Computed values

With r²SCAN, we obtain for Ca5(BO3)3F (space group Cm) a ρ_calc of 2.91 g/cm³, a decomposition energy (negative if stable) of 4 meV atom⁻¹ and an energy of cohesion of 6.31 eV/atom. With r²SCAN, we obtain for RuRhGaGe2 (space group Pcca) a ρ_calc of 9.12 g/cm³, a decomposition energy (negative if stable) of 13 meV atom⁻¹ and an energy of cohesion of 4.91 eV/atom. With r²SCAN, we obtain for Ti7O10 (space group C2/m, No. 12) a ρ_calc of 4.73 g/cm³, an energy of cohesion of 6.70 eV/atom and a DOS at the Fermi level of 0.405 per eV per atom. Calculations on double perovskite GaNaK2F6 with r²SCAN yield a ρ_calc of 3.41 g/cm³, a decomposition energy (negative if stable) of -44 meV atom⁻¹ and an energy of cohesion of 4.18 eV/atom. With PBE, we obtain for perovskite VKF3 (space group Pm-3m, No. 221) a ρ_calc of 3.37 g/cm³, a decomposition energy (negative if stable) of 76 meV atom⁻¹ and an energy of cohesion of 4.58 eV/atom. With r²SCAN, we obtain for MgH5B (space group P21, No. 4) a ρ_calc of 1.05 g/cm³, a decomposition energy (negative if stable) of 75 meV atom⁻¹ and an energy of cohesion of 2.98 eV/atom. Calculations on antiperovskite SnCo3C with r²SCAN yield a ρ_calc of 9.13 g/cm³, a decomposition energy (negative if stable) of 148 meV atom⁻¹, an energy of cohesion of 4.86 eV/atom and a DOS at the Fermi level of 0.33 per eV per atom. Calculations on InPt4Co3 (space group P4/mmm, No. 123) with r²SCAN yield a ρ_calc of 15.37 g/cm³, a decomposition energy (negative if stable) of 62 meV atom⁻¹, an energy of cohesion of 5.13 eV/atom and a DOS at the Fermi level of 0.49 per eV per atom.